1. tungsten (W) [Im-3m, #229], substitutional Mn on the W site at the maximum of the generalized stacking fault energy (GSFE) curve for 1/2[1-11] slip on the (110) plane: RPBE on r²SCAN geometries (remark: not checked against measurements) segregation energy at the site closest to the fault plane (negative = bound) -0.410 eV